Computed values

| Formula | System | Theory | WBI of the B–O bond to the leaving group | IAO atomic charge at the B centre [e] | Leaving O atom charge (IAO) [e] |
|---|---|---|---|---|---|
| second transition state in the aqueous cleavage of the B-O bond of BF2-OSi(OH)3 (a cluster model of borosilicate glass) by H2F3⁻ | 3 further explicit waters, etchant at 1 mol/L, associative path; at this point: H transfer | ωB97M-V/SMD//B3LYP-D4 | 0.61 | 1.02 | -0.82 |
| the second transition state in the aqueous cleavage of the B-O bond of B(OH)2-OSi(OH)3 (a cluster model of borosilicate glass) by HF2⁻ | 6 further explicit waters, etchant at 1 mol/L, associative path; at this point: H transfer | ωB97M-V/SMD//B3LYP-D4 | 0.61 | 0.94 | -0.82 |